DFT results

r2SCAN on r2SCAN+rVV10 geometries run on adsorbate-free Si(100) with buckled Si-Si dimers in a p(2×2) arrangement, surface Si atom (bonded to H and 3 Si, and to Al of the adsorbate; 0.4 Å below the adsorbate-free surface's top heavy atom) beside intact adsorbed AlHMe2, 0.85 nm⁻² coverage (remark: at best metastable, as a reacted form is lower) finished: Bader atomic charge q(Si) in the electronic ground state = 0.26 e, Bader charge on Si in the core-hole state, including the charge of the hole = -0.63 e
r2SCAN on r2SCAN+rVV10 geometries run on β-Si3N4(0001) with 6.0 NH2 and 6.0 NH per nm², Si atom (bonded to 3 Cl and Si) of intact adsorbed Si2Cl6, coverage 0.67 per nm² finished: Bader atomic charge q(Si) in the electronic ground state = 2.02 e, Bader charge on Si in the core-hole state, including the charge of the hole = 1.37 e, increase in the adsorbate's Bader electron population with the core hole (an overestimate of the charge transfer) = 0.11
r2SCAN on r2SCAN+rVV10 geometries run on clean CoSi2(111) with the surface stacking sequence Si/Co/Si, surface Si atom (bonded to 3 Co and 3 Si, and to C of the adsorbate; level with the adsorbate-free surface's top heavy atom) beside reacted AlMe2Cl (split into CH3AlCl (on Co and Si) and CH3 (on Si)), 0.91 nm⁻² coverage (remark: other products may be lower) finished: Bader atomic charge q(Si) in the electronic ground state = 1.07 e, Bader charge on Si in the core-hole state, including the charge of the hole = 0.02 e
r²SCAN run on 4H-carborundum (P6_3mc), pair made of the carbon self-interstitial and an interstitial nitrogen atom (C_i–N_i), polytype 4H, defect charge -1, C position with 4-fold Si coordination at 1.89 Å finished: q_Bader(Si) for one atom 3.3 Å from the defect center = 2.76 e, q_Bader(C) for one atom 3.4 Å from the defect center = -2.75 e, q_Bader(C) for one atom 3.6 Å from the defect center = -2.75 e, q_Bader(C) for one atom 4.8 Å from the defect center = -2.73 e
r2SCAN on r2SCAN+rVV10 geometries run on OH-terminated amorphous SiO2 (4.1 OH nm⁻²), surface Si atom (bonded to 3 O, and to O of the adsorbate; 1.2 Å below the adsorbate-free surface's top heavy atom) beside reacted CO2 (inserted into a surface Si-O bond), 0.69 nm⁻² coverage (remark: one small patch, and a learned potential made the glass; the surface is metastable, as it has a lower form; other products may be lower) finished: Bader atomic charge q(Si) in the electronic ground state = 3.23 e, Bader charge on Si in the core-hole state, including the charge of the hole = 3.49 e
r2SCAN on r2SCAN+rVV10 geometries run on clean NiSi(010) (Pnma setting, b the shortest axis), surface Si atom (bonded to 4 Ni and Si, and to Cl of the adsorbate; 0.1 Å above the adsorbate-free surface's top heavy atom) beside reacted SiMeCl3 (split into CH3Cl2Si (on Ni and Si) and Cl (on Si)), 0.89 nm⁻² coverage (remark: the thin slab distorts; the surface is metastable, as it has a lower form; other products may be lower) finished: Bader atomic charge q(Si) in the electronic ground state = 0.85 e, Bader charge on Si in the core-hole state, including the charge of the hole = 0.07 e
r2SCAN on r2SCAN+rVV10 geometries run on bare C54-TiSi2(001), surface Si atom (bonded to 3 Si and 4 Ti, and to O of the adsorbate; level with the adsorbate-free surface's top heavy atom) beside intact adsorbed acetic acid, coverage 0.64 per nm² (remark: the thin slab distorts; the surface is metastable, as it has a lower form) finished: Bader atomic charge q(Si) in the electronic ground state = 0.13 e, Bader charge on Si in the core-hole state, including the charge of the hole = -0.41 e